Calculated properties

When the (110) tetragonal CeC2 surface (film 13.1 angstroms in thickness) is calculated with HSE06, the work function φ is 2.5 eV. Experimentally, CeC2 (I4/mmm) has a work function of 2.49 eV.

When the (10-10) surface of In2AlAs3 (P-3m1) (13.6 Å film) is calculated with r2SCAN, the work function φ is 4.6 eV.

When the (110) GaAgAuSc surface (F-43m) (film 6.9 angstroms in thickness) is calculated with r2SCAN+SOC (remark: doubtful: the cells may differ in a second way, such as a distortion that only some of them made, so their differences needn't come from the stated change), the work function φ is 4.2 eV.

When the (11-20) AlV2C surface (R3m) (film 4.3 angstroms in thickness) is calculated with HSE06, the work function φ is 4.1 eV.

When a slab cut parallel to the (11-20) plane of PtBa2 (ca. 9 Å thick, outermost platinum exchanged for copper) is calculated with PBEsol, the work function φ is 2.5 eV.

When the (100) CuIrMg3 surface (Cmcm) (film 8.9 angstroms in thickness) is calculated with PBEsol, the work function φ is 3.7 eV.

When the (110) InCu2Zr surface (Fm-3m) (film 6.7 angstroms in thickness) is calculated with vdW-DF-cx, the work function φ is 4.2 eV.

We ran TM on the (001) SnZrMg surface (P4/nmm) (film 7.8 angstroms in thickness) and found that its work function φ is 4.2 eV.

When the (11-20) Sn2Pt4YCa surface (P-6m2) (film 9.0 angstroms in thickness) is calculated with rev-vdW-DF2, the work function φ is 4.2 eV.

When the (100) AlGa2MgCa surface (I-4m2) (film 10.6 angstroms in thickness) is calculated with LDA, the work function φ is 4.1 eV.

We ran SG4 on the (110) CuAg4Mg5 surface (P4/mmm) (film 9.1 angstroms in thickness) and found that its work function φ is 4.0 eV.

We ran r2SCAN+rVV10 on the (101) Cr3W2V surface (P4/mmm) (film 11.2 angstroms in thickness) and found that its work function φ is 4.1 eV.

We ran PBEsol on a neutral Cl vacancy in a sheet of CaPb2O2Cl2 (35-atom cell) (remark: doubtful) and found that its work function φ is 3.2 eV.

We ran PBEsol+D3(BJ) on the (10-10) AlCu2 surface (P-3m1) (film 10.7 angstroms in thickness) and found that its work function φ is 4.5 eV.

We ran HSE06 on the (100) ordered Ba0.5Ca0.5 surface (P4/nmm) (film 9.3 angstroms in thickness) and found that its work function φ is 2.5 eV.

We ran HSE12s on the (100) WNb2Si2 surface (P4/mbm) (film 13.1 angstroms in thickness) and found that its work function φ is 4.5 eV.

We ran LDA on the (101) Ti2YS4I surface (P4/mmm) (film 8.3 angstroms in thickness) (remark: doubtful: the cells may differ in a second way, such as a distortion that only some of them made, so their differences needn't come from the stated change) and found that its work function φ is 5.0 eV.

We ran HSE06 on a neutral Pt-on-V antisite in a sheet of PtV2Te6 (27-atom cell) (remark: doubtful) and found that its work function φ is 5.1 eV.

When the (010) Cu5Ag surface (Amm2) (film 5.3 angstroms in thickness) is calculated with PBEsol, the work function φ is 4.5 eV.

When the (100) Ni2CoMn surface (I4/mmm) (film 5.2 angstroms in thickness) is calculated with r2SCAN, the work function φ is 4.5 eV.

We ran HSE06 on the (110) PdRhSc2 surface (P4/mmm) (film 4.5 angstroms in thickness) and found that its work function φ is 3.5 eV.

We ran PBEsol on a slab cut parallel to the (001) plane of Al4Ag2La3 (film thickness ~8 Å, plane indexed on the ordered lattice, In replacing the outermost Al atoms) and found that its work function φ is 3.5 eV.

We ran r2SCAN+D4 on the (10-11) surface of La2Al2Se (R-3m) (14.9 Å film) and found that its work function φ is 2.7 eV.

When the (110) surface of MgAg8Sn2 (C2/m) (7.9 Å film) is calculated with PBEsol, the work function φ is 4.3 eV.